Simulation summary

LAK on r2SCAN geometries run on amorphous GaZnO_x (Ga/Zn = 2/1), O atom (bonded to 3 Ga; 2.43 Å from the defect) at an O vacancy holding two H (charge +2; as one H on metal and a hydroxyl; the missing O was bonded to 2 Ga and 2 Zn; nearest metals Ga at 1.9 Å, Zn at 1.9 Å, Ga at 2.4 Å, Zn at 2.5 Å and Zn at 3.3 Å) (remark: such values missed their lab check; a learned potential made the glass) finished: nuclear quadrupole coupling constant C_Q of ¹⁷O = 4.38 MHz
LAK on r2SCAN geometries run on amorphous In-Ga-Zn oxide (In:Ga:Zn = 1:4:1), O atom (bonded to 2 In, 1 Ga and 1 Zn at 1.87 to 2.34 Å), defect-free, quenched sample 6 (remark: such values missed their lab check; a learned potential made the glass; the sign means little, as η is near 1) finished: nuclear quadrupole coupling constant C_Q of ¹⁷O = 2.43 MHz
LAK on r2SCAN geometries run on amorphous GaZnO_x (Ga/Zn = 1/1), O atom (bonded to 1 Ga and 2 Zn; 2.82 Å from the defect) at an O vacancy holding one H (charge -1; as H on metal; the missing O was bonded to 2 Ga and 2 Zn; nearest metals Ga at 1.7 Å, Zn at 2.1 Å, Ga at 2.3 Å, Zn at 2.4 Å and Zn at 2.8 Å) (remark: such values missed their lab check; a learned potential made the glass; it may ionize in a larger cell; metals trap two of the electrons) finished: nuclear quadrupole coupling constant C_Q of ¹⁷O = 5.17 MHz
r2SCAN with semicore states run on amorphous In-Ga-Zn oxide (In:Ga:Zn = 3:2:1), O atom (bonded to 2 Ga and 1 Zn at 1.85 to 2.00 Å), defect-free, quenched sample 4 (remark: such values missed their lab check; a learned potential made the glass) finished: nuclear quadrupole coupling constant C_Q of ¹⁷O = 5.70 MHz
HSE06 on r2SCAN geometries run on amorphous InZnO_x (In/Zn = 5/1), O atom (bonded to 3 In and 1 Zn; 3.32 Å from the defect) at interstitial H (charge +1; as a hydroxyl; nearest metals In at 2.7 Å, Zn at 2.7 Å, In at 2.8 Å, In at 2.9 Å and In at 3.2 Å) (remark: such values missed their lab check; a learned potential made the glass; includes a lasting rearrangement of the glass) finished: nuclear quadrupole coupling constant C_Q of ¹⁷O = 2.47 MHz
HSE06 on r2SCAN geometries run on amorphous Ga-Zn oxide (Ga:Zn = 5:1), O atom (bonded to 3 Ga; 3.12 Å from the defect) at an O vacancy holding two H (charge +2; as one H on metal and a hydroxyl; the missing O was bonded to 2 Ga and 1 Zn; nearest metals Ga at 1.8 Å, Ga at 2.1 Å, Zn at 2.5 Å, Ga at 2.9 Å and Ga at 3.1 Å) (remark: such values missed their lab check; a learned potential made the glass) finished: nuclear quadrupole coupling constant C_Q of ¹⁷O = 4.93 MHz
DFT-r2SCAN run on amorphous In-Zn oxide (In:Zn = 1:5), O atom (bonded to 1 In and 3 Zn; to 2 In and 2 Zn without the defect; 3.63 Å from the defect) at interstitial H (charge -1; as H on metal; nearest metals Zn at 1.7 Å, In at 1.9 Å, Zn at 2.7 Å, Zn at 2.8 Å and Zn at 3.0 Å) (remark: such values missed their lab check; a learned potential made the glass; usually not the lowest form at this charge; includes a lasting rearrangement of the glass) finished: nuclear quadrupole coupling constant C_Q of ¹⁷O = 2.21 MHz, EFG asymmetry parameter η = 0.52
DFT-r2SCAN run on amorphous In-Ga oxide (In:Ga = 1:5), O atom (bonded to 1 In and 3 Ga; 2.31 Å from the defect) at an O vacancy (charge +2; the missing O was bonded to 1 In and 2 Ga; nearest metals Ga at 2.1 Å, Ga at 2.3 Å, In at 2.4 Å, Ga at 3.1 Å and Ga at 3.2 Å) (remark: such values missed their lab check; a learned potential made the glass; includes a lasting rearrangement of the glass) finished: nuclear quadrupole coupling constant C_Q of ¹⁷O = 4.49 MHz, EFG asymmetry parameter η = 0.61